r²SCAN+rVV10 predicts that Ba4PI2Br (P2/m) has a σ_abs/V for a small spherical nanoparticle in water at λ = 400–700 nm of 10 μm²/μm³ and a σ_abs/V for a small spherical nanoparticle in water at λ = 700–1350 nm of 33 μm²/μm³.